DFT results

Formula	System	Functional	Remark	Nuclear quadrupole coupling constant C_Q of ¹⁷O [MHz]
InGaZnO4 (amorphous, quench rate = 3 K/ps)	O atom (bonded to 1 In, 1 Ga and 2 Zn; 3.43 Å from the defect) at interstitial H (charge -1; as a hydroxyl; nearest metals Ga at 2.5 Å, Zn at 2.5 Å, In at 2.6 Å, In at 2.6 Å and Zn at 3.3 Å)	HSE06 on r2SCAN geometries	such values missed their lab check; a learned potential made the glass; it may ionize in a larger cell; metals trap two of the electrons, and in HSE06 such forms are almost never as stable as charge +1	-3.16